Simulation summary

At the PBEsol on rescaled r2SCAN geometries level, a freestanding (110) thin film (t = 1.09 nm) of Ir [#225] (slab of 8 atomic layers, ordered O adlayer (9.5 atoms/nm²) on the top surface) (remark: not checked against measurements) shows an adsorption energy per O atom relative to ½ O2 (negative = bound, no ZPE) of -2.10 eV.
According to RPBE on rescaled r2SCAN geometries, a freestanding (001) thin film (t = 0.78 nm) of MoSi2 [#139] (slab of 6 atomic layers cleaved to leave Si 1.29 Å above the underlying Mo plane on each face, upper face carrying an ordered array of 9.7 O adatoms per nm²) (remark: not checked against measurements; partly reconstructed from the ideal cut) has an adsorption energy per O atom relative to ½ O2 (negative = bound, no ZPE) of -2.66 eV.
According to PBEsol on rescaled r2SCAN geometries, a freestanding (111) thin film (t = 1.23 nm) of CoSi2 [#225] (slab of 12 atomic layers cleaved to leave Si 0.77 Å above the underlying Co plane on each face, upper face carrying an ordered array of 8.2 O adatoms per nm²) (remark: not checked against measurements) has an adsorption energy per O atom relative to ½ O2 (negative = bound, no ZPE) of -2.55 eV.
At the PBEsol on rescaled r2SCAN geometries level, a freestanding (111) thin film (t = 1.18 nm) of Al3Sc [#221] (slab of 5 atomic layers, ordered O adlayer (3.5 atoms/nm²) on the top surface) (remark: not checked against measurements) shows an adsorption energy per O atom relative to ½ O2 (negative = bound, no ZPE) of -4.65 eV.
According to RPBE on rescaled r2SCAN geometries, a free-standing 1.84 nm thick (110) film of CuAl2 [I4/mcm] (17 atomic layers, both faces Al-terminated and cut 1.35 Å above the next Al layer, with 4.9 O atoms/nm² adsorbed in an ordered layer on the top face) (remark: not checked against measurements) has an adsorption energy per O atom relative to ½ O2 (negative = bound, no ZPE) of -3.85 eV.
At the DFT (r2SCAN) level, a freestanding (110) thin film (t = 0.63 nm) of RuAl [#221] (slab of 3 atomic layers, ordered O adlayer (7.9 atoms/nm²) on the top surface) (remark: not checked against measurements; magnetic here, unlike the bulk, perhaps spuriously) shows an adsorption energy per O atom relative to ½ O2 (negative = bound, no ZPE) of -3.29 eV.
According to DFT (r2SCAN), a free-standing 1.18 nm thick (001) film of NbAs [I41md] (8 atomic layers, unlike faces with the top one Nb-terminated, with 8.3 O atoms/nm² adsorbed in an ordered layer on the top face) (remark: not checked against measurements; for the clean film: magnetic here, unlike the bulk, perhaps spuriously) has an adsorption energy per O atom relative to ½ O2 (negative = bound, no ZPE) of -4.07 eV.
At the RPBE on rescaled r2SCAN geometries level, a freestanding (10-10) thin film (t = 1.17 nm) of Ru [#194] (10-layer slab, Ru-terminated on both sides with an as-cut outer interlayer spacing of 0.78 Å, ordered O adlayer on the top surface at 8.7 atoms/nm²) (remark: not checked against measurements) shows an adsorption energy per O atom relative to ½ O2 (negative = bound, no ZPE) of -2.22 eV.
According to PBEsol on rescaled r2SCAN geometries, a freestanding (110) thin film (t = 0.61 nm) of NiAl [#221] (slab of 3 atomic layers, ordered O adlayer (8.6 atoms/nm²) on the top surface) (remark: not checked against measurements) has an adsorption energy per O atom relative to ½ O2 (negative = bound, no ZPE) of -3.56 eV.
At the PBEsol on rescaled r2SCAN geometries level, a free-standing 1.14 nm thick (100) film of Rh [Fm-3m] (6 atomic layers, with 6.9 O atoms/nm² adsorbed in an ordered layer on the top face) (remark: not checked against measurements) shows an adsorption energy per O atom relative to ½ O2 (negative = bound, no ZPE) of -2.07 eV.
According to DFT (r2SCAN), a freestanding (001) thin film (t = 1.07 nm) of TiSi2 [#70] (a < b < c, 5 atomic layers thick, ordered O adlayer on the top surface at 5.1 atoms/nm²) (remark: not checked against measurements; for the clean film: magnetic here, unlike the bulk, perhaps spuriously) has an adsorption energy per O atom relative to ½ O2 (negative = bound, no ZPE) of -3.67 eV.
At the RPBE on rescaled r2SCAN geometries level, a freestanding (111) thin film (t = 0.62 nm) of NiSi2 [#225] (slab of 6 atomic layers cleaved to leave Si 0.78 Å above the underlying Ni plane on each face, upper face carrying an ordered array of 8 O adatoms per nm²) (remark: not checked against measurements) shows an adsorption energy per O atom relative to ½ O2 (negative = bound, no ZPE) of -2.12 eV.